## monoclinic vanadium tantalum chromium carbide (V2TaCrC4) [C2/m]
PBEsol results
formation enthalpy: -0.37 eV/atom

## rhombohedral MgTeO [R3]
PBE results
formation enthalpy: -1.21 eV/atom

## cubic tantalum cobalt germanide (Ta4Co7Ge6) [Im-3m]
PBEsol results
formation enthalpy: -0.36 eV/atom

## trigonal Cd3Pb3S5Se [P3m1]
r²SCAN results
formation enthalpy: -0.61 eV/atom

## Al4SbPS3 [P-6m2]
PBEsol results
formation enthalpy: -0.37 eV/atom

## Lu2NiSiS6 [P4/mmm]
PBEsol results
formation enthalpy: -0.77 eV/atom

## rhombohedral zinc scandium gallium oxide (ZnScGaO4) [R3m]
SevenNet-l3i5 (machine-learned potential) results
formation enthalpy: -2.33 eV/atom

## Ga7BAs8 [Pm]
MACE-MPA-0 (machine-learned potential) results
formation enthalpy: -0.24 eV/atom

## orthorhombic indium niobium oxide (InNbO4) [Cmmm]
LDA results
formation enthalpy: -2.52 eV/atom

## MgCd2SeTe2 [P3m1]
PET-OMat-S (machine-learned potential) results
formation enthalpy: -0.68 eV/atom

## tetragonal In2CN [P4/mmm]
r2SCAN+SOC results
remark: doubtful: it includes the strain energy of another functional's geometry
formation enthalpy: 0.75 eV/atom

## trigonal Sn4GeSiO8 [P3m1]
LDA results
remark: doubtful: it includes the strain energy of another functional's geometry
formation enthalpy: -1.69 eV/atom